Simulation summary

Task: estimate the DFT-LDA result for hexagonal SnMoSeTe$_{3}$ (space group P-6m2, #187) (remark: doubtful: it includes the strain energy of another functional's geometry).
Answer: formation energy -0.11 eV per atom

Task: estimate the DFT-LDA result for orthorhombic Y$_{4}$BiSb$_{3}$ (space group Cmmm, #65) (remark: doubtful: it includes the strain energy of another functional's geometry).
Answer: formation energy -1.17 eV per atom

Q: What does PET-OMAD-S (machine-learned potential) give for Hf11Ru (space group Immm)?
A: The formation energy is -0.08 eV per atom.

Q: What does GGA-PBEsol give for tetragonal Cs$_{2}$HfClBr$_{5}$ (space group I4mm, #107)?
A: The formation energy is -1.89 eV per atom.

Q: What does r²SCAN give for hexagonal ordered V$_{2}$CSn$_{0.5}$Ge$_{0.5}$ (space group P-6m2, #187)?
A: The formation energy is -0.48 eV per atom.

Q: What does PET-OMat-S (machine-learned potential) give for Hf3ZrBi2P2 (space group P3m1)?
A: The formation energy is -0.82 eV per atom.

Task: estimate the GGA-PBEsol result for trigonal PdGe$_{4}$ (space group P3$_{1}$21, #152).
Answer: formation energy -0.11 eV per atom

Task: estimate the DFT-LDA result for hexagonal Co$_{10}$CuPd (space group P-6m2, #187) (remark: doubtful: it includes the strain energy of another functional's geometry).
Answer: formation energy 0.07 eV per atom

Task: estimate the SOGGA result for TaCu2Al (space group P63/mmc).
Answer: formation energy -0.04 eV per atom

Task: estimate the r²SCAN result for tetragonal SrYF$_{5}$ (space group P4/mmm, #123).
Answer: formation energy -4.37 eV per atom

Q: What does GGA-PBEsol give for Cu2Ag3Sn (space group Cmmm)?
A: The formation energy is 0.07 eV per atom.

Task: estimate the PET-OMat-S (machine-learned potential) result for tetragonal TiMnPt$_{2}$ (space group P4/mmm, #123).
Answer: formation energy -0.74 eV per atom

Q: What does GGA-PBEsol give for monoclinic TlCuTiS$_{3}$ (space group P2$_{1}$/m, #11)?
A: The formation energy is -0.89 eV per atom.

Task: estimate the r²SCAN result for tetragonal MoCo$_{4}$Al$_{5}$ (space group P4/mmm, #123).
Answer: formation energy -0.47 eV per atom

Q: What does GGA-PBEsol give for monoclinic ordered Al$_{0.125}$In$_{0.375}$Ga$_{0.5}$As$_{0.75}$Sb$_{0.25}$ (space group Pm, #6)?
A: The formation energy is -0.21 eV per atom.

Q: What does r2SCAN+rVV10 give for Ti₂CoRuGe₂ (space group Pmc2₁, no. 26)?
A: The formation energy is -0.61 eV per atom.

Q: What does r²SCAN give for Sn₃SeSTe (space group C2/c, no. 15)?
A: The formation energy is -0.32 eV per atom.

Task: estimate the AM05 result for tetragonal CaIn$_{2}$Pb (space group P4/mmm, #123) (remark: doubtful: it includes the strain energy of another functional's geometry).
Answer: formation energy -0.34 eV per atom

Q: What does vdW-DF3-opt1 give for trigonal SnWS$_{2}$Se$_{2}$ (space group P-3m1, #164)?
A: The formation energy is -0.37 eV per atom.

Q: What does PET-OMat-S (machine-learned potential) give for PdPt4Ni3 (space group I4/mmm)?
A: The formation energy is -0.08 eV per atom.

Q: What does r²SCAN give for Cs₂RuF₆ (space group P-3m1, no. 164)?
A: The formation energy is -2.60 eV per atom.

Q: What does optB86b-vdW give for cubic CrPt$_{12}$ (space group Im-3, #204) (remark: not the ground state; doubtful: it includes the strain energy of another functional's geometry)?
A: The formation energy is 0.02 eV per atom.

Task: estimate the r2SCAN+D4 result for trigonal ordered Mg$_{0.25}$Zn$_{0.75}$S (space group P3m1, #156).
Answer: formation energy -1.19 eV per atom

Task: estimate the PET-OMat-S (machine-learned potential) result for FeNiPt2 (space group P-1).
Answer: formation energy -0.18 eV per atom

Task: estimate the MACE-MPA-0 (machine-learned potential) result for tetragonal MgLi$_{2}$SnS$_{4}$ (space group I-42m, #121).
Answer: formation energy -1.05 eV per atom

Q: What does PET-OMat-S (machine-learned potential) give for famatinite-type In$_{0.75}$Ga$_{0.25}$As?
A: The formation energy is -0.25 eV per atom.

Q: What does GGA-PBEsol give for Zn6Te5Se (space group I222)?
A: The formation energy is -0.31 eV per atom.

Q: What does r²SCAN give for monoclinic Bi$_{2}$Si$_{2}$O$_{7}$ (space group C2/m, #12)?
A: The formation energy is -2.28 eV per atom.

Task: estimate the PET-OMat-S (machine-learned potential) result for rhombohedral Cu$_{3}$Pb (space group R-3m, #166).
Answer: formation energy 0.13 eV per atom

Q: What does SCAN+rVV10 give for orthorhombic Fe$_{2}$B$_{3}$ (space group Cmcm, #63) (remark: doubtful: it includes the strain energy of another functional's geometry)?
A: The formation energy is -0.14 eV per atom.

Task: estimate the MACE-MPA-0 (machine-learned potential) result for orthorhombic YIn$_{2}$Ga$_{2}$P$_{5}$ (space group Immm, #71).
Answer: formation energy -0.26 eV per atom

Q: What does r²SCAN give for orthorhombic ZrTa$_{3}$Sn$_{2}$ (space group Fmm2, #42)?
A: The formation energy is 0.09 eV per atom.